rutile SnO2 in P42/mnm, Si on Sn's site, charge +1, spin 1/2, about C2v symmetry, nucleus: Sn with 6 O at 2.05 to 2.14 Å, 4.13 Å from the atom with the most spin, mean of 4 alike by r2SCAN on HSE06 geometries (remark: the isotropic part lacks core polarization) -> isotropic ¹¹⁹Sn hyperfine coupling a 15.5 MHz, axial ¹¹⁹Sn hyperfine coupling b (A∥ = a + 2b) -0.46 MHz
gas-phase reaction SiO → O + Si by r2SCAN-D4//PBE0-D3(BJ) (remark: not checked against measurements) -> reaction enthalpy at 298 K 780.6 kJ/mol
ML HfSe2/ML Ga2Se3 vdW heterostructure (Ga2Se3 in the polar α-In2Se3 phase), cells: 1×1 on 1×1, strained to fit: polar layer, polar-layer dipole: away from HfSe2, contact side: sixfold (CN = 6) by optB86b-vdW (remark: not checked against measurements) -> valence band offset (HfSe2's edge minus the polar layer's) 0.327 eV, valence band edge of HfSe2 relative to the vacuum below the polar layer -4.503 eV, conduction band offset (HfSe2's edge minus the polar layer's) -0.335 eV, conduction band edge of HfSe2 relative to the vacuum below the polar layer -4.066 eV
low-cristobalite SiO2(101) (single-silanol coverage: 4.9 nm⁻²), band of the bend of OH bonded to Si (mixed with the Si-O stretch of OH bonded to Si; the lower in wavenumber of 2 such; 4 modes per cell) at the reacting site before the step O-H* + SiMe3Cl → O-SiMe2Cl* + CH4, lateral cell size 1.6 nm² by DFT (PBEsol) (remark: such values missed their lab check in r2SCAN+rVV10) -> harmonic wavenumber (intensity-weighted mean) 915 cm-1
polar orthorhombic (Pca21) Hf0.5Zr0.5O2 with Y on 12.5% of the cation sites and Ta on 12.5% of the cation sites, stress-free, one quasi-random Hf12Zr12Y4Ta4O64 cell by r2SCAN+rVV10 -> density 8.193 g/cm³, effective polar phonon frequency 298 cm-1
gaseous SiMe4, name: tetramethylsilane by CCSD(T)//ωB97X-D3(BJ) (remark: not checked against measurements) -> vertical ionization energy 10.64 eV, adiabatic ionization energy 9.43 eV
amorphous indium-zinc oxide (1:3 In:Zn), Zn atom (with a share of the trapped electrons; neighbours O at 1.98, 2.06 and 2.07 Å; nearest metal Zn at 2.61 Å; 1.7 Å from the defect) at an O vacancy (charge 0; the missing O was bonded to 1 In and 3 Zn; nearest metals Zn at 1.7 Å, Zn at 1.8 Å, In at 2.0 Å, Zn at 2.4 Å and In at 3.3 Å) by r2SCAN meta-GGA (remark: a learned potential made the glass) -> gain of s electrons in the atom's sphere (relative to the same atom without the defect) 0.05
gas-phase complex formed between MoCl5 and Si(OH)(OSiH3)3 before they react to yield Mo(OSi(OSiH3)3)Cl4 and HCl, doublet; second reactant: a molecular model of a lone silanol; surface modeled: silica by r2SCAN-D4//ωB97X-D3(BJ) (remark: not checked against measurements) -> enthalpy at 298 K relative to the separated reactants -67.2 kJ/mol
the reaction CH2NH2* → CHNH2* + H* on Co/Si-terminated CoSi2(110) by RPBE//rev-vdW-DF2 -> activation barrier from the adsorbed reactant 1.21 eV
Gd+Nb co-substituted ZrO2 with the tetragonal P42/nmc structure (cation-site fractions: 6.25% Gd, 6.25% Nb), zero external stress, random alloy modelled by one Zr28Gd2Nb2O64 SQS by DFT (PBEsol) (remark: the same calculation in r2SCAN+rVV10 missed its lab check) -> mean static permittivity (at fixed strain) 46.9, lowest principal static permittivity (at fixed strain) 22.6, middle principal static permittivity (at fixed strain) 52.5, highest principal static permittivity (at fixed strain) 65.4
BH/Mo(321), simulation cell of 1.11 nm² in the surface plane by rev-vdW-DF2 -> work function (0.9 per nm²) 4.50 eV, mean Bader charge per adsorbate (0.9 per nm²) -0.75 e, work function (2.7 per nm²) 4.62 eV, mean Bader charge per adsorbate (2.7 per nm²) -0.62 e, work function (5.4 per nm²) 4.70 eV, mean Bader charge per adsorbate (5.4 per nm²) -0.58 e
the Ir adatom on Si-terminated MnP-type IrSi(011), ideal cut, lowest-energy termination by r2SCAN meta-GGA (remark: not checked against measurements; the perfect crystal would probably distort at 0 K; a lower path may exist; uses lower magnetic states in which it wasn't relaxed; the crystal distorts easily, so it may depend on the cell) -> Vineyard attempt frequency (along [100]) 46 THz, magnitude of the saddle's imaginary frequency (along [100]) 4.3 THz